Computed values

- near-interfacial H_i defect in an a-SiO2/a-InGaZnO4 stack, depth of 0.3 Å in amorphous SiO2 from interface 2, 1 O neighbor(s) in charge state +1, 1 In and 1 Zn neighbor(s) in charge state -1: TASK (remark: one site in one model; shallow levels aren't counted; its depth differs with its charge) q for E_VBM ≤ EF ≤ E_CBM in a-InGaZnO4 1 e
- near-interface Zn_Al in an a-Al2O3/a-InGaZnO4 stack, at a depth of 1.6 Å in amorphous Al2O3 from interface 1, 4-fold coordinated by O: TASK (remark: one site in one model; shallow levels aren't counted) q for E_VBM ≤ EF ≤ E_CBM in a-InGaZnO4 -1 e
- near-interface oxygen vacancy in a-HfO2/a-InGaZnO4, at a depth of 3.1 Å in amorphous HfO2 from interface 1, 3-fold coordinated by Hf: r²SCAN (remark: one site in one model; shallow levels aren't counted; a nearby site is lower; a lower state of another sort isn't counted; a lower structure may be missing) q for E_VBM ≤ EF ≤ E_CBM in a-InGaZnO4 2 e